{"compound": "Sm-doped antipolar orthorhombic Pbca Hf₀.₅Zr₀.₅O₂ with 18.8% Sm on the cation sites and 4.69% charge-compensating O vacancies on the O sites", "system": "fully relaxed Hf₁₃Zr₁₃Sm₆O₆₁ supercell, one special quasi-random structure", "method": "r²SCAN+rVV10", "remark": "the antipolar phase is strongly distorted", "mean Bader charge of Sm [e]": 2.20, "mean Bader charge of Hf [e]": 2.72, "mean Bader charge of Zr [e]": 2.68, "mean Bader charge of O [e]": -1.37}
{"compound": "polar orthorhombic (Pca21) HfO2 with Sm on 12.5% of the cation sites and compensating vacancies on 3.12% of the O sites", "system": "stress-free, one quasi-random Hf28Sm4O62 cell", "method": "r²SCAN+rVV10", "mean Bader charge of Sm [e]": 2.20, "mean Bader charge of Hf [e]": 2.72, "mean Bader charge of O [e]": -1.37}